Compound, Space group, System, Theory, Remark, Thermoelectric power (TEP) at 300 K with doping of 1e+18 per cubic centimetre [μV K⁻¹], Thermoelectric power (TEP) at 300 K with doping of 1e+19 per cubic centimetre [μV K⁻¹], Thermoelectric power (TEP) at 300 K with doping of 1e+20 per cubic centimetre [μV K⁻¹], Thermoelectric power (TEP) at 300 K with doping of 1e+21 per cubic centimetre [μV K⁻¹]
Au3SbS3, R3c, electrons as charge carriers, r2SCAN + SOC, -, -538, -343, -161, -36
BaTe2O6, Cmcm, holes, HSE06 + SOC, -, 662, 464, 267, 98
AlAgSiTe4, I-4, holes, HSE06 + SOC, -, 409, 234, 123, 56
magnesium hexafluorostannate (MgSnF6), R-3, holes, HSE06 + SOC, "The holes are so heavy that they may hop rather than move in bands, which the calculation assumes", 859, 661, 463, 267
rock-salt scandium phosphide, -, holes, HSE06 + SOC, -, -5, -5, -4, 2
TaCu3Se2S2, Cmm2, electrons as charge carriers, HSE06 + SOC, -, -630, -432, -241, -81
HP2-silicon disulfide, -, electrons as charge carriers, r2SCAN + SOC, -, -542, -345, -154, -28
Ca2AlSbO6, P21/c, holes, r2SCAN + SOC, -, 685, 487, 292, 129